{"formula": "α-cristobalite SiO2(101) with 4.9 single silanols per nm²", "case": "reaction O-Zr(MeCp)2(OMe)* + H2O → O-Zr(MeCp)2(OH)* + MeOH (co-reactant's ligand exchange; following O-H* + Zr(MeCp)2Me(OMe) → O-Zr(MeCp)2(OMe)* + CH4; the grafted Zr is bonded to one O of the surface), 1.63 nm² cell", "xc": "transition-state theory on r2SCAN+rVV10", "remark": "this method missed its lab check on barriers; a higher saddle may lie on the way", "log10 of the rate of crossing the barrier in s⁻¹ (from the gas at 1 Torr, per free site, 100 °C)": -1.8, "log10 of the rate of crossing the barrier in s⁻¹ (from the gas at 1 Torr, per free site, 200 °C)": -1.1, "log10 of the rate of crossing the barrier in s⁻¹ (from the gas at 1 Torr, per free site, 300 °C)": -0.6, "log10 of the rate of crossing the barrier in s⁻¹ (from the gas at 1 Torr, per free site, 400 °C)": -0.2, "log10 of the rate constant of crossing the barrier in s⁻¹ (from the adsorbed state, 100 °C)": 2.7, "log10 of the rate constant of crossing the barrier in s⁻¹ (from the adsorbed state, 200 °C)": 4.6}
{"formula": "adatom-reconstructed clean Ge(111)-2×2", "case": "reaction H2O(g) → OH* + H* (dissociative adsorption; OH goes to the Ge adatom and H to the Ge rest atom) at an adatom and the nearest rest atom (bare Ge and bare Ge), lateral cell area of 1.66 nm²", "xc": "transition-state theory on HSE06-D3(BJ)//r2SCAN+rVV10", "remark": "r2SCAN+rVV10 missed its lab check on barriers", "log10 of the rate of crossing the barrier in s⁻¹ (from the gas at 1 Torr, per free site, 300 °C)": -1.2, "log10 of the rate of crossing the barrier in s⁻¹ (from the gas at 1 Torr, per free site, 400 °C)": -0.7, "log10 of the rate of crossing the barrier in s⁻¹ (from the gas at 1 Torr, per free site, 500 °C)": -0.3, "log10 of the rate constant of crossing the barrier in s⁻¹ (from the adsorbed state, 300 °C)": 5.7, "log10 of the rate constant of crossing the barrier in s⁻¹ (from the adsorbed state, 400 °C)": 6.5, "log10 of the rate constant of crossing the barrier in s⁻¹ (from the adsorbed state, 500 °C)": 7.1}